First-principles data

[r2SCAN] K3La(AsO4)2 (space group P21), (001) surface, ending in O (out of KAsO) over KAs (out of KAsO) and O, from the bulk band edges: electron affinity = 2.40 eV
[r2SCAN] Y6WO12 (space group R-3), (0001) surface, ending in 3 O over 3 O and 3 Y, from the bulk band edges: electron affinity = 2.85 eV